First-principles data

compound; symmetry; system; functional; result
K2HgSiTe4; I-42m; +1.5% uniaxial strain along [001]; r2SCAN; theoretical band gap 1.09 eV
Cr3N2; R-3c; -; MS-PBEl; volume 9.0 Å³/atom
Ca2Al2Se5; P-3m1; -; HSE06+D3; "lattice constant a 4.006 Å; lattice constant c 16.83 Å; density 3.755 g/cm³; mean distance to the nearest neighbour 2.526 Å"
Ti2SiN; R-3m; -; r2SCAN; theoretical band gap 0.00 eV